Mg$_2$OS [I-42d, no. 122] by MACE-MPA-0+D3(BJ) (machine-learned potential) -> K$_0$ 74 GPa
MgLaY [I4mm], Cd substituting for Mg, 1 in 9 by r²SCAN -> substitution energy E$_{sub}$ -0.51 eV
La2CuZn4Al3 [P-4m2], neutral Zn vacancy (site 2 of 3), 30-atom cell by GGA-PBEsol -> near-Fermi-level density of states (DOS, window half-width ≈ 0.4 eV) 0.549 states/eV per atom
Al$_8$C$_3$N$_4$ [R-3m, no. 166], $\mathrm{P_{C}}$ (6-fold site), 1/9 substitution by PET-MAD-S 1.6 (machine-learned potential) -> substitution energy E$_{sub}$ 2.06 eV